[r2SCAN meta-GGA] TiB2 [P6/mmm], Cu_Ti defect (remark: not checked against measurements; may not be converged with the cell's size): solution energy (against bulk Cu and bulk Ti) = 5.15 eV